[DFT (PBEsol)] Si(111) with mixed Br/CH3/H termination (1/3 ML each) under −2% strain: E_graft = -0.162 eV per site
[LDA] CN on the Si face of 3C-SiC(111) at +2.5% strain: E_graft = 0.149 eV per site, ionisation potential Ip = 10.6 eV, electron affinity χ = 9.44 eV
[DFT (PBEsol)] C-face 3C-SiC(111) terminated with 2/3 H and 1/3 Cl under −0.5% strain: E_graft = 0.287 eV per site
[DFT (PBEsol)] Si(111) terminated with 2/3 H and 1/3 Cl under +1% strain: E_graft = -0.232 eV per site
[DFT (PBEsol)] (111) diamond surface with 2/3 ML H and 1/3 ML Br coverage at a strain of −2%: E_graft = 0.266 eV per site